We ran r2SCAN on Rh$_{6}$TiSc (P4/mmm, tetragonal) and found that its (ρλ)_max (worst transport axis) is 8.53 ×10⁻¹⁶ Ω m².

We ran r2SCAN on Au8Ga (Immm) and found that its Au–Au nearest-neighbor distance is 2.84 angstrom and its nearest-neighbour Au–Ga distance is 2.87 angstrom.

We ran r²SCAN+rVV10 on Pu$_{3}$CaBr$_{8}$ (R$\bar{3}$m, rhombohedral) and found that its average volume per atom is 33.5 A^3/atom.

We ran r2SCAN on Bi2Pd(SeO3)4 (P21/c) and found that its V$_{zz}$(Bi) is -15.4 ×10²¹ V/m², its η$_{Q}$(Bi) is 0.45, its unsigned quadrupole coupling constant (QCC) of Bi is 158 MHz and its highest Bi NQR frequency is 25.8 MHz.

When Bi2CuScS5 (Cmc21) is calculated with r²SCAN + SOC, the spin-splitting energy ΔE (VB) is 0.00 meV, the valence-band linear Rashba/Dresselhaus spin-splitting coefficient is 0.05 eV Å, the magnitude of the conduction-band spin splitting is 53 meV and the linear spin-splitting coefficient of the conduction band is 0.66 eV Å.

When C$_{10}$H$_{6}$O$_{6}$ (C2/c, monoclinic) is calculated with r²SCAN+rVV10, the effective mass of electrons is 5.50 m0.

When Au$_{2}$AgCa$_{5}$ (I4/mcm, tetragonal) is calculated with r2SCAN, the abs. cross section per particle volume (small sphere in water, 400–700 nm) is 59 μm²/μm³ and the abs. cross section per particle volume (small sphere in water, 700–1350 nm) is 4.7 μm²/μm³.

We ran r2SCAN on Zr$_{2}$CeLi$_{3}$S$_{6}$ (C2/m, monoclinic) and found that its nearest-neighbour Li–S distance is 2.55 angstrom, its nearest-neighbour Zr–S distance is 2.62 angstrom and its nearest-neighbour Ce–S distance is 2.79 angstrom.

We ran r2SCAN on Mg2Pd3Zn3 (Pmmm) and found that its V$_{zz}$(Mg) is 0.55 ×10²¹ V/m², its η$_{Q}$(Mg) is 0.73, its unsigned quadrupole coupling constant (QCC) of Mg is 2.64 MHz and its highest Mg NQR frequency is 0.730 MHz.

We ran r²SCAN+U on PuTl$_{2}$RbCl$_{6}$ (P2$_{1}$/c, monoclinic) and found that its average Bader volume per Rb atom is 28.7 Å3, its average Bader volume per Tl atom is 33.8 Å3, its average Bader volume per Pu atom is 20.5 Å3 and its average Bader volume per Cl atom is 35.3 Å3.

When Y$_{2}$PbI$_{2}$ (R$\bar{3}$m, rhombohedral) is calculated with HSE06, the calculated lowest direct bandgap is 0.99 eV and the calculated E$_{g}$^SOC is 0.00 eV.

We ran r²SCAN+rVV10 on ZrCs$_{2}$Br$_{4}$Cl$_{2}$ (C2/m, monoclinic) and found that its nearest-neighbour Zr–Cl distance is 2.47 angstrom, its nearest-neighbour Zr–Br distance is 2.64 angstrom and its nearest-neighbour Cs–Br distance is 3.69 angstrom.

We ran r2SCAN on Hf3AlCN (P-3m1) and found that its average imaginary part of the interband relative permittivity (800–2500 nm) is 29.

When Ir-193 Moessbauer spectrometry of IrCu$_{2}$K$_{2}$O$_{6}$ (R$\bar{3}$m, rhombohedral) is calculated with r2SCAN, the chemical isomer shift of Ir relative to iridium metal is 0.85 mm/s.

We ran r²SCAN shifted to the HSE06 gap on Na2CuHgF8 (P-1) and found that its calculated optical absorption onset relative to E$_{g}$ is 0.47 eV, its direct optical absorption onset E$_{onset}$ at 10 μm⁻¹ is 2.75 eV, its 589 nm absorption coefficient due to k-conserving transitions is 0.00 per μm and its η$_{max}$ of an ideal 0.5 μm thick solar cell (direct transitions only) is 2.8 %.

When Cu$_{4}$S$_{2}$Cl$_{5}$ (P$\bar{1}$, triclinic) is calculated with r2SCAN, the C24 is 12.9 GPa, the C25 is 5.3 GPa, the C26 is 9.0 GPa, the C34 is 18.1 GPa, the C35 is 8.4 GPa and the C36 is 4.4 GPa.

When GaCu$_{3}$Ca$_{2}$Sr$_{2}$O$_{9}$ (Ima2, orthorhombic) is calculated with r2SCAN, the bulk modulus B is 126 GPa.

When Ba2PtAg3In4 (P-4m2) is calculated with r2SCAN, the 5s-projected electron count per In site in the occupied bands is 1.4, the occupied In 5s band centre relative to E$_{F}$ is -5.40 eV, the 5p-projected electron count per In site in the occupied bands is 2.4 and the occupied In 5p band centre relative to E$_{F}$ is -2.30 eV.

We ran r2SCAN on NbRuSi (Pnma) and found that its C44 is 122 GPa, its C55 is 121 GPa and its C66 is 117 GPa.

We ran r2SCAN on Ru$_{4}$Ti$_{3}$Zr (Pmmm, orthorhombic) and found that its ε$_{2}$ at 0.5 eV excluding the intraband (Drude) term is 19, its ε$_{2}$ at 0.75 eV excluding the intraband (Drude) term is 21, its ε$_{2}$ at 1 eV excluding the intraband (Drude) term is 20, its ε$_{2}$ at 1.25 eV excluding the intraband (Drude) term is 20, its ε$_{2}$ at 1.5 eV excluding the intraband (Drude) term is 21 and its ε$_{2}$ at 2 eV excluding the intraband (Drude) term is 34.

We ran r2SCAN on CrNpO$_{6}$H$_{2}$ (P$\bar{1}$, triclinic) and found that its average volume per atom is 10.5 A^3/atom.

When IrRuRh2Se8 (P2/m) is calculated with r2SCAN, the V$_{zz}$(Rh) is 4.89 ×10²¹ V/m², the η$_{Q}$(Rh) is 0.57, the V$_{zz}$(Ru) is -5.74 ×10²¹ V/m², the η$_{Q}$(Ru) is 0.78, the unsigned quadrupole coupling constant (QCC) of Ru is 63.8 MHz and the highest Ru NQR frequency is 17.5 MHz.

When Cu$_{4}$ThSi$_{3}$ (P4/mmm, tetragonal) is calculated with r2SCAN, the reflectivity at 450 nm is 54 %, the reflectivity at 550 nm is 49 %, the reflectivity at 633 nm is 47 % and the reflectivity at 650 nm is 46 %.

We ran r2SCAN on ZnRh$_{2}$Si (P4/mmm, tetragonal) and found that its DOS(E$_{F}$) is 0.33 per eV per atom.